DFT results

[r2SCAN meta-GGA] a-InGaO (In:Ga = 1:2), In atom (with a share of the trapped electrons; neighbours O at 2.06, 2.13, 2.15 and 2.45 Å; nearest metal Ga at 2.82 Å; 1.82 Å from the defect) at an O vacancy (charge 0; the missing O was bonded to 2 In and 2 Ga; nearest metals Ga at 1.5 Å, In at 1.8 Å, In at 2.2 Å, Ga at 2.5 Å and Ga at 3.7 Å) (remark: a learned potential made the glass): change in atomic-sphere s occupancy Δns (same atom, with the defect minus without) = 0.06
[r2SCAN meta-GGA] a-GaZnO (Ga:Zn = 1:5), Ga atom (with a share of the trapped electrons; neighbours O at 1.88, 1.88 and 1.99 Å; nearest metal Zn at 2.50 Å; 2.54 Å from the defect) at interstitial H (charge -1; as a hydroxyl; nearest metals Zn at 2.3 Å, Zn at 2.4 Å, Zn at 2.5 Å, Ga at 2.5 Å and Zn at 2.7 Å) (remark: a learned potential made the glass; metals trap two of the electrons, and in HSE06 such forms are almost never as stable as charge +1; includes a lasting rearrangement of the glass): change in atomic-sphere s occupancy Δns (same atom, with the defect minus without) = 0.10
[r2SCAN meta-GGA] non-crystalline In–Ga–Zn oxide with [In]:[Ga]:[Zn] = 10:1:1, Ga atom (with a share of the trapped electrons; neighbours O at 1.87, 1.88 and 1.89 Å; nearest metal In at 2.76 Å; 1.61 Å from the defect) at an O vacancy with one H 2.5 Å away (charge -1; as H on metal; the missing O was bonded to 2 In and 1 Ga; the metals nearest to the vacant site are In at 1.4 Å, Ga at 1.6 Å, In at 2.2 Å, In at 3.2 Å and In at 3.5 Å) (remark: a learned potential made the glass; metals trap two of the electrons, and in HSE06 such forms are almost never as stable as charge +1): change in atomic-sphere s occupancy Δns (same atom, with the defect minus without) = 0.06
[r2SCAN meta-GGA] amorphous In-Ga oxide (In:Ga = 1:1), In atom (with a share of the trapped electrons; neighbours O at 2.14, 2.23 and 2.24 Å; nearest metal In at 2.93 Å; 2.0 Å from the defect) at an O vacancy with one H 3.7 Å away (charge -1; as H on metal; the missing O was bonded to 1 In and 2 Ga; the metals nearest to the vacant site are In at 1.5 Å, In at 2.0 Å, In at 2.4 Å, In at 3.3 Å and Ga at 3.3 Å) (remark: a learned potential made the glass; it may ionize in a larger cell; metals trap two of the electrons, and in HSE06 such forms are almost never as stable as charge +1): change in atomic-sphere s occupancy Δns (same atom, with the defect minus without) = 0.22
[r2SCAN meta-GGA] non-crystalline In–Ga–Zn oxide with [In]:[Ga]:[Zn] = 3:2:1, In atom (with a share of the trapped electrons; neighbours O at 2.05, 2.23, 2.25 and 2.27 Å; nearest metal Ga at 2.84 Å; 1.78 Å from the defect) at an O vacancy with one H 2.0 Å away (charge -1; as H on metal; the missing O was bonded to 3 In and 1 Ga; the metals nearest to the vacant site are Ga at 1.8 Å, In at 1.8 Å, In at 2.2 Å, In at 2.4 Å and Ga at 3.8 Å) (remark: a learned potential made the glass; it may ionize in a larger cell; metals trap two of the electrons, and in HSE06 such forms are almost never as stable as charge +1): change in atomic-sphere s occupancy Δns (same atom, with the defect minus without) = 0.13
[r2SCAN meta-GGA] amorphous InGaZnO4 (a-InGaZnO4), Zn atom (with a share of the trapped electrons; neighbours O at 2.08, 2.08, 2.08 and 2.30 Å; nearest metal Zn at 2.53 Å; 1.79 Å from the defect) at an O vacancy with one H 3.5 Å away (charge -1; as H on metal; the missing O was bonded to 3 In and 1 Zn; the metals nearest to the vacant site are Zn at 1.5 Å, Zn at 1.7 Å, Zn at 1.8 Å, Zn at 2.4 Å and Zn at 3.2 Å) (remark: a learned potential made the glass; metals trap two of the electrons, and in HSE06 such forms are almost never as stable as charge +1; includes a lasting rearrangement of the glass): change in atomic-sphere s occupancy Δns (same atom, with the defect minus without) = 0.07
[r2SCAN meta-GGA] a-InGaO (In:Ga = 2:1), In atom (with a share of the trapped electrons; neighbours O at 2.12, 2.23, 2.28 and 2.43 Å; nearest metal Ga at 2.96 Å; 1.72 Å from the defect) at an O vacancy (charge 0; the missing O was bonded to 2 In and 1 Ga; nearest metals In at 1.7 Å, Ga at 1.9 Å, In at 2.4 Å, In at 3.4 Å and In at 3.4 Å) (remark: a learned potential made the glass; it may ionize in a larger cell): change in atomic-sphere s occupancy Δns (same atom, with the defect minus without) = 0.16
[r2SCAN meta-GGA] a-GaZnO (Ga:Zn = 2:1), Zn atom (with a share of the trapped electrons; neighbours O at 1.98, 2.06 and 2.22 Å; nearest metal Ga at 2.49 Å; 3.62 Å from the defect) at an O vacancy holding one H (charge -1; as H on metal; the missing O was bonded to 2 Ga and 1 Zn; nearest metals Ga at 1.7 Å, Zn at 2.0 Å, Ga at 2.5 Å, Zn at 3.0 Å and Ga at 3.1 Å) (remark: a learned potential made the glass; metals trap two of the electrons): change in atomic-sphere s occupancy Δns (same atom, with the defect minus without) = 0.05
[r2SCAN meta-GGA] non-crystalline In–Ga–Zn oxide with [In]:[Ga]:[Zn] = 2:1:1, In atom (with a share of the trapped electrons; neighbours O at 2.13, 2.19, 2.20, 2.27 and 2.37 Å; nearest metal In at 2.87 Å; 1.84 Å from the defect) at an O vacancy with one H 2.6 Å away (charge -1; as H on metal; the missing O was bonded to 3 In; the metals nearest to the vacant site are In at 1.7 Å, In at 1.8 Å, In at 2.3 Å, In at 3.1 Å and Ga at 3.4 Å) (remark: a learned potential made the glass; it may ionize in a larger cell; metals trap two of the electrons, and in HSE06 such forms are almost never as stable as charge +1): change in atomic-sphere s occupancy Δns (same atom, with the defect minus without) = 0.06